DFT results

crystal & symmetry & functional & density of states within about 0.2 eV of the Fermi level [states/eV per atom] \\
\hline
TaAu$_2$ intermetallic & #139 & PBEsol+SOC & 0.761 \\